First-principles data

A neutral Se-on-Ag antisite (site 1 of 2) in MgAg2TeSe4 (Imma) (32-atom cell, from the pure elements) was studied in PBEsol (remark: doubtful), where its formation energy equals 0.18 eV.